Si(110), with one H on each top Si atom, etch step (*Si)(*SiH)2SiF + HF(g) → (*SiH)2SiF2 + *SiH (HF breaking the Si-Si back bond), 1.25 nm² cell
functional: r2SCAN+rVV10
length of the newly formed Si–F bond in the product: 1.60 Å
length of the newly formed Si–H bond in the product: 1.49 Å

α-cristobalite SiO₂(101) with a surface fluorine density of 4.9 nm⁻², etch step (*O)3SiF + CH3F(g) → (*O)2SiF2 + *OCH3 (CH3F breaking the Si-O back bond), A_cell = 1.63 nm²
functional: r2SCAN+rVV10
length of the newly formed Si–F bond in the product: 1.57 Å
length of the newly formed O–C bond in the product: 1.45 Å

β-Si₃N₄(0001) with surface group densities of 6.0 nm⁻² for NH₂ and 6.0 nm⁻² for NH, etch step (*N)2(*NH)SiH + HF(g) → (*N)2(*NH)SiF + H2(g) (HF replacing H), A_cell = 1.50 nm²
functional: r2SCAN+rVV10
length of the newly formed Si–F bond in the product: 1.61 Å

Si0.5Ge0.5(100)-(2×1), with one H on each dimer atom, etch step (*Ge)(*GeH)(*Si)SiH + HF(g) → (*GeH)(*Si)SiHF + *GeH (HF breaking the Si-Ge back bond), at the Si that starts bonded to H at 1.49, Si at 2.36, Ge at 2.40 and Ge at 2.45 Å, whose 2.40 Å bond breaks, 1.22 nm² cell
functional: r2SCAN+rVV10
remark: one random arrangement of the alloy
length of the newly formed Si–F bond in the product: 1.61 Å
length of the newly formed Ge–H bond in the product: 1.53 Å